Relaxed structures from a DFT study of a Ga vacancy near the interface of pseudomorphic Al0.25Ga0.75N on GaN(0001)

They can include metastable forms and reference structures, such as a clean host or a free molecule. Learned potentials proposed many of the starting structures, and made any amorphous part.

A periodic cell (Al20Ga139N160, charge -1), relaxed in r2SCAN:
319
Lattice="12.7344 0 0 0 11.0283 0 0 0 25.7721" pbc="T T T"
N 0.018 1.828 0.712
N 3.199 1.824 0.669
N 6.38 1.828 0.714
N 9.567 1.828 0.665
N 1.605 4.586 0.715
N 4.792 4.587 0.714
N 7.973 4.584 0.711
N 11.16 4.583 0.712
N 0.018 7.342 0.672
N 3.198 7.346 0.717
N 6.38 7.343 0.674
N 9.567 7.343 0.71
N 1.611 10.096 0.713
N 4.787 10.096 0.716
N 7.975 10.096 0.715
N 11.159 10.097 0.712
Ga 7.983 0.912 1.345
Ga 11.155 0.91 1.347
Ga 3.198 3.656 1.345
Ga 9.569 3.658 1.347
Ga 7.973 6.426 1.344
Ga 11.166 6.425 1.348
Ga 1.613 0.906 1.355
Ga 4.785 0.906 1.355
Ga 0.017 3.663 1.36
Ga 6.384 3.665 1.354
Ga 1.606 6.426 1.359
Ga 4.792 6.428 1.356
Ga 0.02 9.175 1.355
Ga 3.198 9.18 1.371
Ga 6.38 9.177 1.356
Ga 9.571 9.178 1.358
N 1.621 0.892 3.3
N 4.803 0.892 3.305
N 7.996 0.904 3.292
N 11.171 0.9 3.292
N 0.029 3.654 3.303
N 3.21 3.651 3.289
N 6.398 3.658 3.298
N 9.583 3.655 3.296
N 1.626 6.417 3.31
N 4.798 6.419 3.308
N 7.992 6.416 3.293
N 11.175 6.414 3.295
N 0.037 9.172 3.3
N 3.212 9.172 3.315
N 6.392 9.176 3.309
N 9.587 9.171 3.3
Ga 6.401 1.816 3.934
Ga 9.59 1.817 3.949
Ga 1.621 4.57 3.945
Ga 4.8 4.569 3.933
Ga 7.994 4.576 3.938
Ga 11.177 4.576 3.949
Ga 6.402 7.331 3.935
Ga 9.589 7.335 3.947
Ga 7.999 10.093 3.937
Ga 0.033 1.811 3.954
Ga 3.206 1.814 3.95
Ga 0.03 7.338 3.955
Ga 3.21 7.347 3.981
Ga 1.626 10.087 3.986
Ga 4.792 10.084 3.979
Ga 11.183 10.091 3.954
N 0.039 1.802 5.889
N 3.223 1.809 5.882
N 6.421 1.813 5.88
N 9.6 1.812 5.897
N 1.63 4.551 5.891
N 4.815 4.557 5.877
N 8.007 4.571 5.887
N 11.187 4.568 5.897
N 0.04 7.326 5.886
N 3.222 7.346 5.944
N 6.422 7.321 5.877
N 9.603 7.332 5.896
N 1.642 10.078 5.924
N 4.8 10.072 5.943
N 8.02 10.088 5.881
N 11.196 10.088 5.889
Ga 4.814 0.911 6.512
Ga 8.01 0.893 6.529
Ga 3.222 3.634 6.54
Ga 9.6 3.648 6.535
Ga 6.414 3.65 6.52
Ga 1.613 6.392 6.519
Ga 4.831 6.395 6.501
Ga 8.016 6.409 6.527
Ga 11.198 6.409 6.55
Ga 6.432 9.161 6.502
Ga 9.622 9.173 6.55
Ga 1.631 0.878 6.615
Ga 11.199 0.884 6.553
Ga 0.039 3.624 6.552
Ga 0.058 9.169 6.618
Ga 3.18 9.189 6.699
N 4.896 6.338 8.439
N 6.516 9.148 8.441
N 4.849 0.932 8.457
N 8.021 0.892 8.484
N 11.198 0.879 8.509
N 1.654 0.972 8.48
N 0.021 3.626 8.508
N 6.441 3.642 8.475
N 9.595 3.636 8.489
N 3.252 3.653 8.492
N 1.613 6.353 8.462
N 8.029 6.403 8.479
N 11.186 6.375 8.5
N 12.732 9.098 8.485
N 9.626 9.172 8.505
N 3.396 9.064 8.671
Ga 3.26 7.166 8.998
Ga 4.971 10.128 8.998
Ga 0.103 1.743 9.133
Ga 3.193 1.774 9.103
Ga 6.437 1.819 9.107
Ga 9.622 1.799 9.119
Ga 1.624 4.524 9.104
Ga 4.843 4.532 9.107
Ga 8.019 4.571 9.111
Ga 11.187 4.555 9.122
Ga 6.434 7.322 9.083
Ga 9.623 7.333 9.11
Ga 0.055 7.361 9.107
Ga 8.062 10.086 9.113
Ga 11.289 10.056 9.133
Ga 3.237 9.156 10.723
N 3.219 7.237 10.972
N 6.404 7.334 11.042
N 4.896 10.129 10.972
N 0.092 1.735 11.129
N 3.215 1.798 11.085
N 6.417 1.827 11.07
N 9.607 1.808 11.085
N 1.617 4.549 11.073
N 4.811 4.564 11.071
N 7.999 4.581 11.076
N 11.182 4.555 11.09
N 0.042 7.335 11.09
N 9.594 7.33 11.081
N 8.028 10.092 11.078
N 11.277 10.071 11.13
Ga 4.813 0.903 11.665
Ga 8.001 0.903 11.702
Ga 11.196 0.883 11.735
Ga 0.039 3.617 11.701
Ga 3.212 3.648 11.695
Ga 6.401 3.663 11.694
Ga 9.582 3.651 11.711
Ga 1.618 6.399 11.666
Ga 4.805 6.421 11.661
Ga 7.989 6.424 11.695
Ga 11.18 6.405 11.708
Ga 6.406 9.173 11.662
Ga 9.622 9.172 11.7
Ga 1.699 0.874 11.847
Ga 0.09 9.111 11.849
N 2.036 9.849 11.998
N 2.856 9.377 13.402
N 4.711 0.984 13.639
N 6.343 3.702 13.648
N 1.502 6.458 13.642
N 4.749 6.507 13.63
N 6.286 9.178 13.63
N 7.963 0.949 13.671
N 11.084 0.947 13.704
N 9.527 3.647 13.68
N 3.167 3.668 13.669
N 12.707 3.7 13.658
N 7.891 6.468 13.662
N 11.136 6.456 13.68
N 9.492 9.198 13.655
N 1.573 1.019 13.786
N 12.63 9.155 13.787
Ga 3.086 7.419 14.137
Ga 4.665 10.159 14.136
Al 6.321 7.379 14.24
Al 9.521 1.849 14.279
Al 3.162 1.883 14.299
Ga 6.343 1.859 14.271
Ga 12.679 1.889 14.325
Ga 1.57 4.611 14.277
Ga 4.745 4.636 14.263
Ga 7.937 4.612 14.279
Ga 11.114 4.607 14.287
Al 12.682 7.349 14.304
Ga 9.514 7.361 14.283
Ga 7.896 10.122 14.267
Ga 11.056 10.125 14.324
Ga 1.423 10.203 14.388
N 3.135 7.449 16.141
N 6.331 7.373 16.137
N 4.663 10.102 16.139
N 3.158 1.869 16.188
N 6.331 1.89 16.233
N 9.514 1.853 16.177
N 1.535 4.6 16.241
N 4.776 4.611 16.226
N 7.898 4.594 16.24
N 9.514 7.402 16.246
N 12.694 7.359 16.193
N 7.937 10.105 16.23
N 12.69 1.903 16.281
N 11.141 4.592 16.251
N 1.559 10.125 16.303
N 11.055 10.112 16.28
Ga 4.735 0.928 16.819
Ga 7.927 0.937 16.84
Ga 3.161 3.701 16.847
Al 6.333 3.697 16.829
Ga 9.518 3.684 16.849
Ga 1.563 6.464 16.824
Ga 4.732 6.478 16.796
Ga 7.912 6.454 16.835
Al 3.134 9.217 16.825
Ga 6.302 9.205 16.798
Al 9.496 9.203 16.849
Ga 11.096 0.943 16.869
Ga 1.563 0.967 16.87
Al 12.704 3.705 16.856
Ga 11.106 6.446 16.858
Ga 12.672 9.191 16.871
N 6.34 3.689 18.724
N 12.713 3.696 18.746
N 3.158 9.203 18.717
N 9.514 9.2 18.74
N 4.718 0.941 18.783
N 7.965 0.95 18.799
N 1.601 0.958 18.821
N 11.083 0.952 18.823
N 9.525 3.65 18.808
N 3.163 3.655 18.803
N 1.543 6.471 18.788
N 4.774 6.474 18.767
N 7.894 6.465 18.795
N 11.147 6.464 18.813
N 6.327 9.169 18.768
N 12.701 9.162 18.821
Al 9.523 1.849 19.413
Al 3.167 1.852 19.405
Ga 6.34 1.855 19.399
Ga 12.71 1.862 19.42
Ga 1.569 4.611 19.409
Ga 4.759 4.614 19.397
Ga 7.926 4.604 19.404
Ga 11.123 4.603 19.417
Ga 3.161 7.375 19.404
Al 6.335 7.369 19.386
Ga 9.52 7.368 19.412
Al 12.712 7.36 19.409
Ga 1.572 10.119 19.407
Ga 4.742 10.116 19.403
Ga 7.926 10.116 19.401
Ga 11.103 10.117 19.418
N 3.176 1.845 21.293
N 9.535 1.843 21.3
N 6.351 7.36 21.279
N 12.724 7.354 21.297
N 6.352 1.882 21.358
N 12.722 1.883 21.374
N 1.549 4.584 21.366
N 4.798 4.587 21.357
N 7.912 4.582 21.362
N 11.163 4.58 21.372
N 3.172 7.397 21.36
N 9.536 7.394 21.368
N 1.614 10.095 21.364
N 4.728 10.095 21.359
N 7.973 10.094 21.36
N 11.094 10.094 21.373
Ga 1.59 0.928 21.973
Ga 4.758 0.927 21.973
Ga 7.95 0.926 21.973
Ga 11.123 0.928 21.977
Ga 3.176 3.675 21.972
Al 6.355 3.681 21.97
Ga 9.537 3.674 21.976
Al 12.726 3.682 21.978
Ga 1.576 6.442 21.977
Ga 4.771 6.445 21.972
Ga 7.935 6.443 21.97
Ga 11.138 6.442 21.976
Al 3.172 9.195 21.974
Ga 6.352 9.186 21.973
Al 9.535 9.194 21.975
Ga 12.723 9.186 21.974
N 1.63 0.936 23.926
N 4.742 0.934 23.926
N 7.993 0.936 23.927
N 11.11 0.937 23.929
N 3.186 3.633 23.927
N 9.551 3.634 23.928
N 0.003 3.675 23.867
N 6.367 3.673 23.861
N 1.56 6.452 23.929
N 4.812 6.453 23.926
N 7.922 6.452 23.925
N 11.18 6.452 23.929
N 0.002 9.146 23.927
N 6.366 9.146 23.926
N 3.185 9.187 23.863
N 9.549 9.189 23.864
Ga 0.005 1.839 24.538
Al 3.187 1.833 24.547
Ga 6.368 1.839 24.538
Al 9.553 1.834 24.544
Ga 1.591 4.591 24.541
Ga 4.782 4.591 24.538
Ga 7.956 4.59 24.535
Ga 11.149 4.59 24.538
Al 0.005 7.349 24.55
Al 6.368 7.349 24.55
Ga 3.186 7.355 24.542
Ga 9.553 7.354 24.536
Ga 1.599 10.103 24.54
Ga 4.772 10.102 24.541
Ga 7.963 10.103 24.54
Ga 11.142 10.103 24.538

A periodic cell (Al20Ga139N160, charge -1), relaxed in r2SCAN:
319
Lattice="12.7344 0 0 0 11.0283 0 0 0 25.7721" pbc="T T T"
N -0.001 1.841 0.707
N 3.183 1.839 0.661
N 6.367 1.841 0.708
N 9.549 1.839 0.663
N 1.589 4.594 0.707
N 4.776 4.595 0.709
N 7.956 4.595 0.712
N 11.143 4.595 0.709
N 3.183 7.354 0.708
N 6.367 7.352 0.664
N 9.549 7.354 0.71
N 12.733 7.352 0.662
N 1.592 10.108 0.705
N 4.773 10.108 0.707
N 7.96 10.109 0.709
N 11.139 10.108 0.707
Ga 1.596 0.921 1.337
Ga 4.77 0.923 1.336
Ga 7.963 0.923 1.34
Ga 11.136 0.923 1.336
Ga 3.182 3.671 1.339
Ga 9.55 3.671 1.341
Ga 1.585 6.435 1.338
Ga 4.779 6.437 1.34
Ga 7.953 6.437 1.343
Ga 11.147 6.436 1.34
Ga -0.001 9.184 1.338
Ga 3.182 9.191 1.349
Ga 6.366 9.184 1.34
Ga -0.001 3.676 1.351
Ga 6.366 3.677 1.353
Ga 9.55 9.191 1.351
N 1.593 0.92 3.286
N 4.775 0.922 3.284
N 7.96 0.921 3.292
N 11.138 0.922 3.284
N -0.001 3.678 3.296
N 3.182 3.676 3.289
N 6.366 3.678 3.301
N 9.55 3.675 3.293
N 1.588 6.432 3.287
N 4.777 6.435 3.291
N 7.956 6.436 3.295
N 11.142 6.435 3.291
N -0.001 9.188 3.286
N 3.183 9.191 3.293
N 6.367 9.188 3.29
N 9.549 9.19 3.298
Ga 3.184 1.838 3.934
Ga 6.365 1.838 3.936
Ga 9.551 1.838 3.94
Ga 12.733 1.836 3.932
Ga 1.591 4.595 3.939
Ga 4.772 4.597 3.938
Ga 7.959 4.597 3.938
Ga 11.143 4.596 3.939
Ga 0.001 7.353 3.938
Ga 3.18 7.352 3.934
Ga 6.364 7.354 3.942
Ga 9.552 7.353 3.939
Ga 1.591 10.109 3.936
Ga 4.775 10.112 3.932
Ga 7.958 10.11 3.937
Ga 11.144 10.112 3.933
N 3.191 1.838 5.873
N 6.369 1.841 5.888
N 9.549 1.841 5.889
N 12.728 1.836 5.872
N 1.591 4.59 5.889
N 4.773 4.597 5.889
N 7.959 4.6 5.889
N 11.142 4.596 5.889
N 0.002 7.349 5.879
N 3.178 7.348 5.876
N 6.363 7.356 5.893
N 9.552 7.355 5.891
N 1.592 10.11 5.88
N 4.779 10.116 5.873
N 7.959 10.111 5.888
N 11.141 10.115 5.874
Ga 1.592 0.912 6.545
Ga 4.773 0.919 6.527
Ga 7.959 0.92 6.529
Ga 11.146 0.918 6.528
Ga 0 3.665 6.535
Ga 3.181 3.667 6.534
Ga 6.365 3.679 6.529
Ga 9.551 3.679 6.53
Ga 1.59 6.433 6.53
Ga 4.764 6.439 6.535
Ga 7.958 6.439 6.531
Ga 11.149 6.437 6.536
Ga 3.176 9.197 6.548
Ga 6.36 9.198 6.532
Ga 9.559 9.197 6.533
Ga 0.009 9.197 6.552
N 1.593 1.091 8.415
N 3.348 9.102 8.426
N 12.574 9.104 8.426
N 4.785 0.925 8.48
N 7.959 0.924 8.483
N 11.133 0.924 8.48
N 3.194 3.686 8.485
N 6.372 3.677 8.485
N 9.543 3.675 8.482
N 12.719 3.68 8.488
N 1.587 6.423 8.482
N 4.777 6.423 8.485
N 7.956 6.437 8.484
N 11.126 6.415 8.487
N 6.386 9.198 8.484
N 9.536 9.196 8.486
Ga 0.008 1.811 9.121
Ga 3.174 1.814 9.119
Ga 6.366 1.838 9.121
Ga 9.552 1.838 9.119
Ga 1.588 4.586 9.116
Ga 4.776 4.592 9.125
Ga 7.959 4.6 9.12
Ga 11.134 4.592 9.124
Ga 0.006 7.366 9.122
Ga 3.162 7.364 9.126
Ga 6.358 7.36 9.114
Ga 9.554 7.358 9.118
Ga 4.758 10.119 9.127
Ga 7.958 10.121 9.127
Ga 11.166 10.12 9.13
N 3.188 1.841 11.073
N 6.367 1.835 11.079
N 9.548 1.837 11.075
N 12.727 1.837 11.079
N 1.592 4.593 11.077
N 4.776 4.594 11.081
N 7.96 4.597 11.078
N 11.134 4.593 11.082
N 3.183 7.338 11.081
N 12.728 7.34 11.075
N 6.365 7.353 11.071
N 9.547 7.35 11.077
N 4.784 10.112 11.081
N 7.955 10.113 11.082
N 11.134 10.112 11.083
N 1.586 10.102 11.269
Ga 1.591 0.902 11.684
Ga 4.768 0.917 11.713
Ga 7.959 0.92 11.716
Ga 11.144 0.917 11.715
Ga 3.181 3.67 11.71
Ga 6.366 3.674 11.703
Ga 9.549 3.672 11.714
Ga 12.733 3.671 11.699
Ga 1.586 6.434 11.711
Ga 4.773 6.434 11.711
Ga 7.955 6.436 11.71
Ga 11.142 6.433 11.712
Ga 0.007 9.19 11.691
Ga 3.17 9.193 11.677
Ga 6.363 9.19 11.713
Ga 9.551 9.191 11.702
N 4.744 0.936 13.679
N 7.988 0.936 13.679
N 11.108 0.936 13.68
N 1.621 0.953 13.685
N 3.184 3.642 13.676
N 9.547 3.638 13.678
N 6.367 3.674 13.654
N 12.73 3.677 13.652
N 1.558 6.448 13.678
N 4.809 6.447 13.676
N 7.926 6.449 13.675
N 11.167 6.446 13.677
N 12.714 9.142 13.69
N 3.2 9.178 13.663
N 6.37 9.152 13.677
N 9.545 9.188 13.654
Ga 1.589 10.106 14.243
Ga 0.001 1.837 14.285
Al 3.18 1.838 14.274
Ga 6.365 1.836 14.288
Al 9.55 1.836 14.277
Ga 1.589 4.593 14.285
Ga 4.774 4.594 14.286
Ga 7.957 4.594 14.287
Ga 11.14 4.593 14.286
Ga 3.184 7.35 14.285
Al 12.729 7.349 14.275
Al 6.365 7.351 14.274
Ga 9.549 7.352 14.286
Ga 4.774 10.105 14.287
Ga 7.957 10.107 14.288
Ga 11.14 10.105 14.287
N 3.185 1.838 16.173
N 9.548 1.837 16.174
N 6.367 1.873 16.249
N 12.731 1.873 16.249
N 1.559 4.574 16.247
N 4.806 4.576 16.247
N 7.926 4.577 16.248
N 11.171 4.575 16.248
N 12.732 7.346 16.174
N 3.183 7.383 16.249
N 6.366 7.351 16.172
N 9.549 7.387 16.248
N 1.621 10.089 16.231
N 4.746 10.091 16.25
N 7.988 10.09 16.249
N 11.107 10.091 16.25
Ga 1.596 0.916 16.835
Ga 4.768 0.921 16.846
Ga 7.963 0.921 16.847
Ga 11.135 0.921 16.846
Ga 3.182 3.667 16.846
Al 6.366 3.675 16.843
Ga 9.549 3.668 16.847
Al 12.733 3.674 16.843
Ga 1.584 6.433 16.845
Ga 4.78 6.435 16.846
Ga 7.951 6.436 16.847
Ga 11.147 6.435 16.847
Ga 0.002 9.184 16.835
Al 3.179 9.19 16.832
Ga 6.365 9.182 16.847
Al 9.549 9.189 16.844
N 6.366 3.675 18.737
N 12.732 3.676 18.737
N 3.182 9.189 18.731
N 9.548 9.189 18.738
N 1.624 0.937 18.801
N 4.742 0.937 18.807
N 7.991 0.937 18.807
N 11.107 0.937 18.807
N 3.182 3.637 18.806
N 9.549 3.637 18.807
N 1.557 6.451 18.806
N 4.808 6.451 18.806
N 7.924 6.451 18.807
N 11.173 6.451 18.807
N -0.001 9.151 18.801
N 6.366 9.15 18.807
Ga 0 1.843 19.405
Al 3.181 1.836 19.404
Ga 6.366 1.843 19.408
Al 9.55 1.837 19.408
Ga 1.585 4.591 19.407
Ga 4.779 4.591 19.408
Ga 7.952 4.591 19.409
Ga 11.147 4.591 19.408
Al -0.001 7.352 19.404
Ga 3.182 7.359 19.404
Al 6.366 7.351 19.408
Ga 9.549 7.357 19.409
Ga 1.596 10.105 19.402
Ga 4.767 10.104 19.405
Ga 7.963 10.105 19.409
Ga 11.137 10.104 19.405
N 3.182 1.837 21.295
N 9.549 1.838 21.297
N 6.366 7.351 21.297
N 12.733 7.352 21.295
N -0.001 1.875 21.365
N 6.366 1.876 21.367
N 1.557 4.575 21.366
N 4.807 4.576 21.367
N 7.925 4.575 21.367
N 11.174 4.575 21.367
N 3.183 7.39 21.365
N 9.549 7.39 21.367
N 1.623 10.089 21.363
N 4.741 10.089 21.365
N 7.991 10.09 21.367
N 11.108 10.089 21.365
Ga 1.597 0.922 21.968
Ga 4.767 0.922 21.969
Ga 7.964 0.922 21.971
Ga 11.135 0.922 21.969
Ga 3.182 3.668 21.969
Al 6.366 3.676 21.972
Ga 9.549 3.668 21.971
Al 12.733 3.675 21.97
Ga 1.584 6.437 21.969
Ga 4.78 6.437 21.97
Ga 7.951 6.436 21.972
Ga 11.148 6.437 21.97
Ga -0.001 9.182 21.968
Al 3.182 9.19 21.969
Ga 6.365 9.182 21.97
Al 9.55 9.19 21.971
N 1.626 0.939 23.924
N 4.739 0.939 23.925
N 7.993 0.939 23.926
N 11.106 0.939 23.925
N 3.183 3.636 23.925
N 9.549 3.636 23.927
N 6.366 3.676 23.864
N 12.732 3.676 23.862
N 1.556 6.453 23.924
N 4.809 6.453 23.926
N 7.923 6.453 23.927
N 11.176 6.453 23.926
N 6.366 9.149 23.926
N 12.733 9.149 23.924
N 3.182 9.19 23.861
N 9.549 9.19 23.863
Ga -0.001 1.842 24.53
Al 3.182 1.838 24.538
Ga 6.366 1.843 24.531
Al 9.549 1.838 24.54
Ga 1.587 4.593 24.53
Ga 4.778 4.593 24.532
Ga 7.954 4.593 24.534
Ga 11.145 4.593 24.532
Al -0.001 7.352 24.539
Ga 3.182 7.356 24.531
Al 6.366 7.352 24.541
Ga 9.55 7.356 24.532
Ga 1.594 10.107 24.529
Ga 4.77 10.107 24.53
Ga 7.962 10.107 24.532
Ga 11.138 10.107 24.53

A periodic cell (Al20Ga139N160, charge +1), relaxed in r2SCAN:
319
Lattice="12.7344 0 0 0 11.0283 0 0 0 25.7721" pbc="T T T"
N 3.174 1.834 0.675
N 6.358 1.837 0.716
N 9.545 1.834 0.671
N 12.729 1.835 0.72
N 1.583 4.592 0.72
N 4.768 4.592 0.718
N 7.95 4.591 0.714
N 11.138 4.59 0.717
N 12.727 7.35 0.674
N 3.175 7.354 0.721
N 6.357 7.35 0.671
N 9.543 7.351 0.716
N 1.585 10.105 0.719
N 4.762 10.105 0.719
N 7.951 10.105 0.717
N 11.134 10.105 0.719
Ga 1.59 0.915 1.35
Ga 4.761 0.919 1.345
Ga 7.956 0.92 1.339
Ga 11.131 0.919 1.343
Ga 3.176 3.666 1.344
Ga 9.543 3.667 1.338
Ga 1.579 6.434 1.344
Ga 4.77 6.434 1.343
Ga 7.943 6.433 1.337
Ga 11.14 6.432 1.339
Ga 6.356 9.182 1.341
Ga 9.541 9.188 1.35
Ga 12.728 9.182 1.342
Ga 6.358 3.674 1.351
Ga 12.728 3.672 1.354
Ga 3.172 9.19 1.361
N 1.585 0.905 3.311
N 4.762 0.916 3.302
N 7.951 0.917 3.296
N 11.135 0.913 3.303
N 3.172 3.666 3.302
N 6.356 3.673 3.303
N 9.541 3.668 3.295
N 12.727 3.668 3.308
N 1.579 6.432 3.305
N 4.762 6.432 3.3
N 7.943 6.429 3.294
N 11.134 6.428 3.298
N 3.163 9.191 3.318
N 6.35 9.185 3.299
N 9.539 9.186 3.305
N 12.723 9.183 3.303
Ga 3.171 1.83 3.948
Ga 6.356 1.833 3.929
Ga 9.543 1.832 3.932
Ga 12.731 1.829 3.942
Ga 1.584 4.591 3.935
Ga 4.763 4.592 3.932
Ga 7.95 4.59 3.927
Ga 11.133 4.587 3.927
Ga 6.353 7.349 3.934
Ga 9.536 7.344 3.924
Ga 12.721 7.349 3.931
Ga 3.172 7.353 3.943
Ga 4.759 10.107 3.943
Ga 7.942 10.107 3.927
Ga 11.133 10.102 3.926
Ga 1.571 10.1 3.961
N 0 1.825 5.899
N 3.168 1.826 5.904
N 6.361 1.835 5.888
N 9.547 1.828 5.89
N 1.582 4.594 5.894
N 4.764 4.592 5.89
N 7.952 4.588 5.886
N 11.134 4.583 5.885
N 9.533 7.343 5.881
N 12.713 7.343 5.9
N 3.168 7.359 5.899
N 6.353 7.35 5.891
N 1.545 10.085 5.943
N 4.749 10.108 5.9
N 7.941 10.106 5.884
N 11.124 10.096 5.897
Ga 4.768 0.918 6.523
Ga 7.951 0.915 6.514
Ga 11.142 0.913 6.515
Ga 3.173 3.67 6.524
Ga 6.358 3.673 6.516
Ga 9.543 3.666 6.516
Ga 12.729 3.665 6.52
Ga 1.585 6.433 6.517
Ga 4.759 6.433 6.521
Ga 7.941 6.425 6.514
Ga 11.116 6.416 6.51
Ga 6.346 9.19 6.521
Ga 9.522 9.178 6.509
Ga 1.583 0.891 6.584
Ga 3.152 9.198 6.583
Ga 12.692 9.167 6.555
N 4.788 0.935 8.484
N 7.969 0.919 8.473
N 11.172 0.863 8.477
N 1.606 0.992 8.503
N 3.179 3.705 8.483
N 6.369 3.676 8.478
N 9.557 3.657 8.477
N 12.724 3.681 8.482
N 4.769 6.431 8.481
N 7.946 6.423 8.473
N 11.122 6.432 8.468
N 1.552 6.483 8.479
N 3.249 9.168 8.504
N 6.381 9.198 8.48
N 9.548 9.178 8.469
Ga 12.684 7.461 9.021
Ga 11.223 10.013 9.021
Ga 0.015 1.823 9.095
Ga 3.189 1.845 9.095
Ga 6.379 1.841 9.106
Ga 9.571 1.81 9.099
Ga 1.575 4.618 9.097
Ga 4.779 4.601 9.1
Ga 7.963 4.586 9.103
Ga 11.139 4.596 9.097
Ga 9.531 7.343 9.093
Ga 3.172 7.372 9.094
Ga 6.358 7.358 9.097
Ga 4.774 10.125 9.096
Ga 7.968 10.115 9.097
N 1.545 10.091 9.617
N 1.703 10.18 10.807
N 0.008 7.374 11.01
N 11.174 10.111 11.015
N 0 1.847 11.066
N 6.383 1.843 11.068
N 9.569 1.836 11.056
N 3.215 1.862 11.065
N 1.596 4.611 11.063
N 4.79 4.603 11.065
N 7.971 4.599 11.064
N 11.142 4.602 11.059
N 3.189 7.345 11.066
N 6.374 7.362 11.06
N 9.553 7.355 11.057
N 4.81 10.133 11.069
N 7.975 10.125 11.06
Ga 4.801 0.939 11.717
Ga 7.974 0.931 11.706
Ga 11.147 0.923 11.694
Ga 1.613 1.113 11.736
Ga 3.202 3.713 11.704
Ga 6.381 3.68 11.696
Ga 9.554 3.674 11.701
Ga 12.731 3.705 11.692
Ga 1.592 6.442 11.694
Ga 4.803 6.424 11.705
Ga 7.962 6.433 11.702
Ga 11.131 6.426 11.686
Ga 3.358 9.114 11.722
Ga 6.407 9.192 11.704
Ga 9.543 9.191 11.674
Ga 12.566 9.091 11.766
N 1.633 0.938 13.645
N 0.006 3.681 13.637
N 6.374 3.684 13.642
N 11.186 6.462 13.646
N 3.186 9.203 13.62
N 9.566 9.198 13.623
N 4.755 0.946 13.67
N 7.999 0.943 13.664
N 11.119 0.937 13.653
N 3.188 3.649 13.662
N 9.559 3.646 13.66
N 1.562 6.46 13.652
N 4.811 6.46 13.663
N 7.936 6.458 13.661
N 0.015 9.164 13.656
N 6.376 9.161 13.662
Ga 6.382 1.849 14.291
Al 9.556 1.846 14.271
Ga 12.727 1.849 14.29
Al 3.205 1.852 14.279
Ga 1.597 4.6 14.286
Ga 4.786 4.601 14.29
Ga 7.966 4.601 14.286
Ga 11.146 4.602 14.283
Al 0.009 7.341 14.283
Ga 3.187 7.346 14.288
Al 6.376 7.357 14.274
Ga 9.557 7.358 14.28
Ga 1.607 10.12 14.286
Ga 4.797 10.125 14.293
Ga 7.97 10.117 14.285
Ga 11.133 10.127 14.3
N 3.186 1.842 16.162
N 9.559 1.842 16.161
N 0.006 1.877 16.233
N 6.373 1.878 16.241
N 1.565 4.584 16.235
N 4.81 4.582 16.239
N 7.933 4.582 16.238
N 11.179 4.584 16.233
N 0.004 7.36 16.162
N 3.186 7.396 16.232
N 6.372 7.357 16.162
N 9.557 7.394 16.231
N 1.628 10.097 16.225
N 4.747 10.095 16.235
N 7.997 10.095 16.235
N 11.118 10.095 16.238
Al 0.004 3.683 16.844
Al 6.372 3.681 16.847
Ga 9.555 3.674 16.85
Ga 7.958 6.441 16.849
Al 3.189 9.194 16.847
Al 9.553 9.192 16.847
Ga 1.603 0.929 16.854
Ga 4.775 0.928 16.852
Ga 7.971 0.927 16.851
Ga 11.139 0.93 16.855
Ga 3.187 3.676 16.852
Ga 1.59 6.441 16.853
Ga 4.787 6.442 16.851
Ga 11.15 6.441 16.852
Ga 0.005 9.187 16.855
Ga 6.374 9.186 16.851
N 0.001 3.678 18.731
N 6.368 3.68 18.734
N 3.183 9.194 18.731
N 9.553 9.193 18.733
N 1.626 0.94 18.8
N 4.743 0.941 18.801
N 7.994 0.941 18.802
N 11.112 0.941 18.802
N 3.184 3.641 18.802
N 9.553 3.641 18.801
N 1.56 6.456 18.801
N 4.808 6.456 18.801
N 7.928 6.456 18.801
N 11.177 6.456 18.801
N 0.003 9.156 18.801
N 6.368 9.156 18.801
Ga 0.001 1.848 19.416
Al 3.185 1.841 19.413
Ga 6.369 1.848 19.414
Al 9.552 1.841 19.413
Ga 1.587 4.594 19.415
Ga 4.782 4.595 19.415
Ga 7.954 4.595 19.414
Ga 11.15 4.594 19.415
Al 0.001 7.355 19.413
Ga 3.185 7.362 19.416
Al 6.368 7.355 19.411
Ga 9.552 7.362 19.415
Ga 1.599 10.109 19.418
Ga 4.771 10.109 19.415
Ga 7.966 10.109 19.415
Ga 11.137 10.108 19.416
N 3.182 1.839 21.298
N 9.55 1.839 21.298
N -0.001 7.354 21.298
N 6.365 7.353 21.297
N -0.001 1.877 21.368
N 6.365 1.877 21.368
N 1.557 4.577 21.368
N 4.806 4.578 21.368
N 7.925 4.577 21.367
N 11.175 4.577 21.368
N 3.182 7.392 21.368
N 9.55 7.391 21.368
N 1.623 10.092 21.369
N 4.74 10.091 21.367
N 7.99 10.091 21.368
N 11.108 10.091 21.368
Ga 1.597 0.924 21.979
Ga 4.766 0.924 21.978
Ga 7.964 0.924 21.977
Ga 11.134 0.924 21.978
Ga 3.182 3.669 21.978
Al 6.365 3.677 21.977
Ga 9.549 3.669 21.977
Al 12.733 3.677 21.979
Ga 1.583 6.438 21.979
Ga 4.78 6.438 21.978
Ga 7.95 6.438 21.977
Ga 11.148 6.438 21.978
Al 3.181 9.191 21.979
Ga 6.365 9.183 21.977
Al 9.549 9.191 21.978
Ga 12.732 9.183 21.979
N 1.622 0.938 23.933
N 4.735 0.938 23.932
N 7.989 0.938 23.931
N 11.104 0.938 23.932
N 3.178 3.634 23.933
N 9.546 3.635 23.931
N 6.361 3.675 23.868
N 12.73 3.674 23.87
N 1.552 6.452 23.933
N 4.804 6.453 23.932
N 7.919 6.453 23.931
N 11.173 6.452 23.932
N 6.361 9.15 23.931
N 12.73 9.149 23.933
N 3.178 9.19 23.869
N 9.546 9.19 23.869
Al 3.178 1.837 24.548
Ga 6.361 1.841 24.536
Al 9.546 1.837 24.544
Ga 12.731 1.841 24.539
Ga 1.583 4.592 24.539
Ga 4.774 4.592 24.537
Ga 7.95 4.591 24.535
Ga 11.142 4.591 24.536
Ga 3.178 7.357 24.539
Al 6.361 7.351 24.545
Ga 9.546 7.355 24.535
Al 12.73 7.351 24.546
Ga 1.591 10.106 24.538
Ga 4.765 10.106 24.539
Ga 7.957 10.106 24.536
Ga 11.134 10.106 24.537
